## AlN, O_N-Li_Al associate, charge 0, spin 1/2, about Cs symmetry, nucleus: Al with 4 N at 1.87 to 1.89 Å, 1.89 Å from the atom with the most spin
r²SCAN on HSE06 geometries results
remark: the isotropic part lacks core polarization
a_iso(²⁷Al): -25.3 MHz
²⁷Al anisotropic hyperfine constant b (A∥ = a + 2b): 1.01 MHz

## α-Al2O3 [R-3c], Ni on Al's site, charge -1, spin 1, about C3 symmetry, nucleus: Al with 6 O at 1.83 to 2.01 Å, 2.76 Å from the atom with the most spin, mean of 3 alike
r²SCAN on HSE06 geometries results
remark: the isotropic part lacks core polarization
a_iso(²⁷Al): -1.78 MHz
²⁷Al anisotropic hyperfine constant b (A∥ = a + 2b): 0.85 MHz